| Compound | Symmetry | Method | Largest atomic moment [μB] | Magnetisation [T] | Size of the spin polarisation at Fermi level [%] | Lead of parallel spins over the best other order [meV per magnetic atom] |
|---|---|---|---|---|---|---|
| NiAs-type TiSe | P63/mmc | r²SCAN | 1.02 | 0.00 | 0.00 | -57 |